Within r²SCAN+rVV10, one Ar atom in amorphous Si40O70 (SiOₓ, x = 1.75) (at the saddle point of the hop through one cell's limiting aperture, a ring window of 8 Si and 7 O atoms, centered 2.54 Å from the closest atom of the undeformed glass, nearest contact Ar–O 2.77 Å) (remark: the glass is a bond-switching model) is found to have a highest harmonic frequency from the guest-only partial Hessian of 210 cm-1 and a 2nd highest harmonic frequency from the guest-only partial Hessian of 110 cm-1.

Within r2SCAN meta-GGA, layered hexagonal (held flat) GaN with La on 16.7% of the cation sites (clamped to the wurtzite phase's (0001) plane at 0% biaxial strain, one quasi-random Ga40La8N48 cell) (remark: not checked against measurements) is found to have a lattice parameter a of 3.322 Å and a lattice parameter c of 5.582 Å.

the gas-phase dissociative ionization e⁻ + AsH2(tBu) → AsH(tBu)⁺ (rearranged) + H + 2 e⁻ was studied in r²SCAN-D4//ωB97X-D3(BJ) (remark: not checked against measurements), where its 0 K thermochemical limit for the reaction equals 10.74 eV.

Within transition-state theory with Eckart tunneling on CCSD(T)//ωB97X-D3(BJ), the gas-phase reaction MoOF4 + SiH(NH2)3 → MoH(O)F3 + SiF(NH2)3 (second reactant: a molecular model of a hydride on nitride; surface modeled: silicon nitride) (remark: not checked against measurements; another of the model's groups binds in the highest saddle, which may lie too low; its basis overbinds saddles with such heavy atoms, so the barrier is probably too low) is found to have a log10(k∞/cm³ molecule⁻¹ s⁻¹) at 100 °C of -18.8, a log10(k∞/cm³ molecule⁻¹ s⁻¹) at 200 °C of -18.3, a log10(k∞/cm³ molecule⁻¹ s⁻¹) at 300 °C of -18.0 and a log10(k∞/cm³ molecule⁻¹ s⁻¹) at 400 °C of -17.7.

Si-doped polar orthorhombic Hf0.5Zr0.5O2 (Pca2₁) with Si on 6.25% of cation sites ((111) layer under equibiaxial strain of 0%, one Hf15Zr15Si2O64 special quasi-random cell, domain-wall-free switching through Pbcm with oxygen displaced across the cation layers) was studied in DFT (PBEsol) (remark: not checked against measurements), where its transition-state energy for polarization switching, relative to the initial polar state equals 185.2 meV per formula unit, its energy of the polarization-reversed state with respect to the starting state, for a fixed dopant arrangement equals -1.5 meV per formula unit and its half the switched polarization along c equals 80.0 μC/cm2.

Within DFT-LDA, perovskite-type LaAlO3 ((001) film at +2% biaxial strain, space group Imma, pseudocubic axes a ≤ b) (remark: not checked against measurements) is found to have a lattice parameter a of 3.823 Å, a unit-cell edge length b of 3.823 Å, a c of 3.689 Å, a V/Z of 53.93 Å^3 and a mean metal–anion–metal bridging angle between octahedra of 167.7 deg.

an isolated Ar⁰–Os⁰ atom pair (energetically lowest electronic state obtained) was studied in scalar-relativistic r²SCAN, where its energy of the HOMO with the atoms 0.7 Å apart equals -7.00 eV, its energy of the HOMO with the atoms 0.8 Å apart equals -5.92 eV, its energy of the HOMO with the atoms 0.9 Å apart equals -5.32 eV, its energy of the HOMO with the atoms 1 Å apart equals -5.28 eV, its energy of the HOMO with the atoms 1.1 Å apart equals -5.43 eV and its energy of the HOMO with the atoms 1.2 Å apart equals -5.23 eV.

Within HSE06 on r²SCAN geometries, a Ga atom (bonded to 4 O; 2.54 Å from the defect) at interstitial H (charge -1; as a hydroxyl; nearest metals Zn at 2.4 Å, Ga at 2.5 Å, In at 2.6 Å, In at 2.7 Å and Zn at 3.0 Å) in amorphous InGaZnO4 generated with a cooling rate of 3 K/ps (remark: such values missed their lab check; a learned potential made the glass; it may ionize in a larger cell; metals trap two of the electrons, and in HSE06 such forms are almost never as stable as charge +1; includes a lasting rearrangement of the glass) is found to have a ⁷¹Ga QCC (C_Q) of 20.6 MHz.

an isolated Al⁰–Cs⁰ atom pair (lowest state found, head-on (180° c.m. scattering), c.m. energies) was studied in scalar-relativistic PBE0 (remark: not checked against measurements), where its minimum interatomic separation R_min in a collision at 1000 eV equals 0.554 Å and its minimum interatomic separation R_min in a collision at 3000 eV equals 0.3706 Å.

the reaction SiBr3N(CH3)2* → SiBr2N(CH3)2* + Br* on Si-terminated C54-TiSi2(111) was studied in r²SCAN+rVV10//rev-vdW-DF2 (remark: the same calculation in rev-vdW-DF2 missed its lab check), where its activation energy (Ea) relative to the adsorbed reactant state equals 0.67 eV and its transition-state energy referenced to the vapour-phase reactant equals -0.07 eV.

one H substituting for O in amorphous In-Ga-Zn oxide (In:Ga:Zn = 1:1:4) (EF = EC, with ½O2 and ½H2 as reference states) was studied in HSE06 hybrid DFT (remark: a learned potential made the glass; not checked against measurements), where its SD of E_form over sites (charge state +1) equals 0.34 eV.

anatase TiO2 with 2 Sc for Ti and 1 O vacancy in 12 formula units (lowest arrangement found, stress-free, space group P1) was studied in DD-PBE0 on r²SCAN+rVV10 geometries (remark: not checked against measurements), where its computed bandgap energy equals 4.37 eV.

the reaction SiHI3* → SiI3* + H* on Ru/Si-terminated CsCl-type RuSi(110) was studied in optB88-vdW//rev-vdW-DF2 (remark: not checked against measurements), where its ΔEr (each adsorbed species calculated separately) equals -1.42 eV.

Within r2SCAN meta-GGA, Ca5Hg3 (I4/mcm) (r²SCAN geometry) is found to have a vF (Fermi-surface average) of 3.97 ×10⁵ m/s.

An O atom (bonded to H and C, and to Ni of the surface) of intact adsorbed HCOOH on pristine NiSi(010) in the Pnma setting with b as the smallest lattice parameter (adsorbate coverage of 0.89 per nm²) was studied in r²SCAN on r²SCAN+rVV10 geometries (remark: the thin slab distorts; the surface is metastable, as it has a lower form), where its net Bader charge of the oxygen atom in the ground state equals -1.17 e, its net Bader charge of the core-ionized oxygen atom, core-hole charge included equals -0.79 e and its Bader electrons gained by the adsorbate upon core-hole creation (overestimates the charge transfer) equals 0.45.

A C atom (bonded to 3 H and Si; one of 6 alike) of intact adsorbed SiMe3(NHSiMe3) on Si(100)-p(2×2) (clean, buckled dimers) (adsorbate coverage of 0.85 per nm²) was studied in r²SCAN+rVV10 (remark: at best metastable, as a reacted form is lower), where its C-H bond length (min) equals 1.09 Å, its length of the longest carbon–hydrogen bond equals 1.10 Å, its bond length d(C-Si) equals 1.85 Å and its vertical offset Δz from the highest non-H atom of the pre-adsorption surface equals 1.0 Å.

Within harmonic transition-state theory on optB88-vdW//rev-vdW-DF2, conversion of the ring species cyclo[CCH(O)CHCHCHCH]* to cyclo[CCH(O)CCHCHCH]* with release of H* onto Mo(111) (remark: the same calculation in rev-vdW-DF2 missed its lab check on barriers) is found to have a log₁₀ of the forward rate constant kf (s⁻¹) at 200 °C of 5.4, a log₁₀ of the forward rate constant kf (s⁻¹) at 300 °C of 6.9, a log₁₀ of the forward rate constant kf (s⁻¹) at 400 °C of 7.8 and a log10 of the reverse rate coefficient in s⁻¹ per surface site at 300 °C, for unit coverages of the reacting species of 4.2.

SiH3(NiPr2) at bare θ-TaN(0001) with Ta termination (coverage 1.12 per nm², reacted: split into SiC6H16N (on Ta) and H (on Ta), 1 Si-H bond opened) was studied in rev-vdW-DF2 (remark: the same calculation in r2SCAN+rVV10 missed its lab check; the surface is metastable, as it has a lower form; other products may be lower), where its adsorption energy with surface reaction, referenced to the gas-phase molecule (exothermic negative) equals -4.45 eV.

Substitutional B on the S site in wurtzite cadmium(II) sulfide was studied in DD-RSH-CAM, where its trap level Et − Ev (3+/1+) equals 1.38 eV, its trap depth Ec − Et (3+/1+) equals 1.43 eV, its trap level Et − Ev (1+/1-) equals 2.32 eV and its trap depth Ec − Et (1+/1-) equals 0.49 eV.

Within r2SCAN meta-GGA, Mo substituting for Si at the coincidence interface of tetragonal MoSi2(110) with bcc Ta(110) (one antisite atom per 1.06 nm², matched at 3:7 surface cells, rotated by 24.7°, Ta strained by 1.4% and -3.1%) (remark: this method missed its lab check; an idealized interface, with no sites tried inside the Ta; the conductor would break within itself first) is found to have a Rice-Wang change in the work of separation per antisite atom, antisite on the Ta fracture surface (negative if embrittling) of 0.74 eV and a change in the work of separation per area (antisite atom on the Ta fracture surface) of 0.11 J/m².

An F atom (bonded to Mo; F-Mo 1.82 Å; one of 4 alike) of intact adsorbed MoF6 on amorphous Al2O3 with 7.2 F per nm² (coverage 0.90 per nm²) was studied in r²SCAN on r²SCAN+rVV10 geometries (remark: one small patch, and a learned potential made the glass; the surface is metastable, as it has a lower form; at best metastable, as a reacted form is lower; less sure, as electrons probably drifted into a level that the hole pulls down), where its net Bader charge of the core-ionized fluorine atom, core-hole charge included equals 0.07 e and its Bader electrons gained by the adsorbate upon core-hole creation (overestimates the charge transfer) equals 0.43.

Within r²SCAN+rVV10, Mo(CO)6 adsorbed on a full inhibitor layer of butanal (bound by butanal → C4H8O*; 0.9 per nm²) on NH2/NH-terminated amorphous Si3N4 (4.3 NH2/nm², 4.3 NH/nm²) (A = 1.16 nm² per cell) (remark: not checked against measurements; one patch of a glass that a learned potential made; the slab has a lower form) is found to have a molecular E_ads, negative for exothermic adsorption of -0.59 eV.

Interstitial Ta in 4H-SiC (P63mc) (net spin 0 μB at charge +1 and 1 μB at charge 0) was studied in HISS (remark: a lower electronic state was found; such barriers missed their lab check, and real ones can be far lower), where its Marcus barrier height for hole trapping at the defect with charge 0 equals 2.35 eV.

The reaction Ge-O + HF → Ge-F + H-O of one molecule with one Ge-O bond in amorphous GeO2 (at one 1.75 Å bond picked as typical, with the attacked Ge bonded to 4 O, and the leaving O to 2 Ge at an angle of 132° to the bond, with the molecule beside it, before it reacts) was studied in r²SCAN+rVV10 (remark: a learned potential made the glass), where its Bader charge on the attacked Ge atom equals 2.50 e, its Bader charge on the leaving O atom equals -1.26 e, its q_Bader(F of the molecule) equals -0.79 e and its AIM charge on the hydrogen atom being transferred equals 0.76 e.

Within r2SCAN meta-GGA, the I interstitial in copper dialuminide (CuAl2) (I4/mcm) (iodine in its most stable position, adjacent to 8 Al and 4 Cu, with off-site displacement of host Al) is found to have a nearest I–Al separation of 2.56 Å, a nearest I–Cu separation of 3.13 Å and an off-centre distance of iodine from the closest ideal aluminum site (vacated) of 1.81 Å.

an isolated F⁰–Pb⁰ atom pair (lowest potential curve found, separated-atom asymptote set to zero) was studied in scalar-relativistic MP2 (remark: not checked against measurements; lacks spin-orbit coupling, which matters here), where its interatomic potential at 0.9 Å equals 143.5 eV, its interatomic potential at 1 Å equals 89.73 eV, its interatomic potential at 1.1 Å equals 55.41 eV, its interatomic potential at 1.2 Å equals 32.36 eV, its interatomic potential at 1.3 Å equals 17.68 eV and its interatomic potential at 1.4 Å equals 8.450 eV.

Within HSE06 on r²SCAN+rVV10 geometries, Si in place of Hf at the 180° domain wall on (100) in polar orthorhombic (Pca21) Hf0.5Zr0.5O2 (with the tetragonal pattern reversed and the polar layers in register, cations ordered in planes that alternate along c, charge 0, defect at (0, 0, 0) of the non-polar parent's cell, one defect per 51 Å² of wall, wall moving with oxygen crossing the cation plane) (remark: not checked against measurements) is found to have a pristine-wall migration barrier for the same area of wall of 0.106 eV.

Within scalar-relativistic ωB97M-V, an isolated Cd⁰–Hg⁰ atom pair (lowest state found, classical two-body scattering using the repulsive portion of V(R), COM collision energy) (remark: not checked against measurements) is found to have a momentum-transfer cross section at 100 eV of 5.88 Å², a momentum-transfer cross section at 300 eV of 3.82 Å², a momentum-transfer cross section at 1000 eV of 2.18 Å² and a momentum-transfer cross section at 3000 eV of 1.23 Å².

a single Cu impurity in porous organosilicate glass (SiCOH) with methyl groups numbering two-thirds of the Si atoms (charge state q = +1, lowest-energy site per supercell, averaged over supercells) was studied in r2SCAN meta-GGA (remark: this method missed its lab check; the glass is a bond-switching model), where its nearest-neighbour distance from Cu equals 1.87 Å.

Within ωB97M-V//ωB97X-D3(BJ), gaseous Cr(O)H(OiPr) (name: hydrido(isopropoxo)oxochromium) (remark: not checked against measurements) is found to have an adiabatic electron affinity of 1.71 eV.

Within PBEsol on rescaled r²SCAN geometries, a free-standing 0.62 nm thick (001) film of Ru2Si (Pnma) (10 atomic layers, both faces Si-terminated and cut 0.24 Å above the next Ru layer) (remark: not checked against measurements) is found to have a formation energy per atom relative to the bulk compound at 0 K (chemical potential of excess atoms taken from silicon in the diamond structure) of 0.546 eV per atom and an excess energy per unit nominal surface area at 0 K with diamond-structure silicon as the reference for surplus atoms of 2.09 J/m^2.

the gas-phase dissociative ionization e⁻ + TeCl(NMe2) → TeCl + NMe2⁺ + 2 e⁻ was studied in B2GP-PLYP-D3(BJ)//ωB97X-D3(BJ) (remark: not checked against measurements; a ground state's spin is unsure; the ion is taken intact, though it has a lower isomer), where its 0 K thermochemical limit for the reaction equals 10.82 eV.